C₁₈H₄₂B₂₀ in P1̄
functional: r2SCAN+rVV10
closest C–H contact distance: 1.09 Å
closest H–B contact distance: 1.18 Å
NN C–C separation: 1.21 Å

C14H13BrClN3O3 in P-1
functional: r2SCAN+rVV10
closest H–O contact distance: 0.97 Å
closest H–N contact distance: 1.03 Å
closest C–H contact distance: 1.08 Å
closest C–O contact distance: 1.22 Å
closest C–N contact distance: 1.29 Å
NN C–C separation: 1.38 Å

NH₃ in P2₁3
functional: r2SCAN+rVV10
closest N–H contact distance: 1.02 Å

K₂TlNi₃F₁₂ (potassium thallium nickel fluoride) in R3̄m
functional: r2SCAN+U
closest Ni–F contact distance: 1.90 Å
closest Tl–F contact distance: 2.19 Å
closest K–F contact distance: 2.89 Å